First-principles data

bare Pd(111), surface Pd atom (bonded to H and 9 Pd; 0.1 Å above the adsorbate-free surface's top heavy atom; one of 2 alike) beside reacted SiH2I2 (split into SiH (on Pd), H (on Pd) and 2 × I (on Pd)), coverage 0.95 per nm² / r2SCAN ΔSCF on r2SCAN+rVV10 geometries (remark: its lab check passed, but had no case like this; other products may be lower) / BE(Pd 3d5/2) relative to the Fermi edge with single-line experimental calibration 335.05 eV / Pd 3d5/2 relative binding energy (substrate line set to zero) -0.03 eV / Pd 3d5/2 core-level shift excluding final-state screening, relative to the same line of the substrate -0.33 eV / final-state (screening) contribution to the Pd 3d5/2 binding energy shift from the substrate line 0.30 eV